Crystal	Case	Functional	Remark	⁹¹Zr nuclear quadrupole coupling constant (NQCC) [MHz]
monoclinic zirconia	substitutional chromium impurity at the zirconium site (Cr$_\text{Zr}$), charge +1, spin 1/2, about C1 symmetry, nucleus: Zr with 7 O at 2.03 to 2.30 Å, 3.13 Å from the atom with the most spin	PBEsol on HSE06 geometries	not checked against measurements	-22.6